Calculated properties

| Formula | Symmetry | Functional | Result |
|---|---|---|---|
| Yb2SiS4 | No. 11 | r2SCAN | band-gap shift per unit pressure -56.1 meV/GPa; theoretical volume deformation potential of the band gap a_V 2.49 eV; theoretical dE_g^dir/d ln V 2.26 eV; bulk modulus B 44.4 GPa |
| Sr2CoWO6 | No. 12 | r2SCAN+U | band-gap shift per unit pressure -25.3 meV/GPa; theoretical volume deformation potential of the band gap a_V 3.78 eV; theoretical dE_g^dir/d ln V 3.17 eV; logarithmic volume derivative of the magnetic moment 0.00; bulk modulus B 149 GPa |
| Ni2FeNbO6 | No. 146 | r2SCAN+U | band-gap shift per unit pressure -3.7 meV/GPa; theoretical volume deformation potential of the band gap a_V 0.70 eV; theoretical dE_g^dir/d ln V 0.66 eV; logarithmic volume derivative of the magnetic moment 0.09; bulk modulus B 192 GPa |
| C14H17ClN2 | No. 2 | r2SCAN+rVV10 | band-gap shift per unit pressure -121 meV/GPa; theoretical volume deformation potential of the band gap a_V 1.59 eV; theoretical dE_g^dir/d ln V 1.43 eV; bulk modulus B 13.1 GPa |